Calculated properties

According to optB86b-vdW, a bilayer of BiTeBr (Te-Bi-Br from the bottom) on BiTeBr (Br-Bi-Te from the bottom) in AcB AcB stacking (site order: bottom to top, uppercase = anion) (remark: not checked against measurements) has a valence band maximum relative to the vacuum above of -6.151 eV and a conduction band minimum relative to the vacuum above of -4.997 eV.